Simulation summary

(100)-oriented tetragonal CdZn₄Te₅ surface (No. 119), thickness t = 8.9 Å by PBEsol -> EA 3.71 eV
trigonal GeSi₂ (No. 164), Siᵢ (q = 0), 24-atom supercell, Si-rich conditions by SevenNet-0 (machine-learned potential) -> defect formation enthalpy ΔH_f 2.64 eV